First-principles data

Q: What does RPBE ΔSCF on r²SCAN+rVV10 geometries give for a surface Ru atom (bonded to H, O and 9 Ru; 1.1 Å below the adsorbate-free surface's top heavy atom; one of 2 alike) beside reacted H2Se (split into HSe (on Ru) and H (on Ru)) on Ru(0001) surface with a 1/4 ML p(2×2) oxygen adlayer in hcp hollow sites (coverage 0.99 per nm²) (remark: its lab check passed, but had no case like this; other products may be lower)?
A: The binding energy of the Ru 3d5/2 photoemission line (zero at the Fermi level, calibrated using one measured line) is 280.05 eV and the Ru 3d5/2 binding energy shift relative to the substrate peak is 0.05 eV.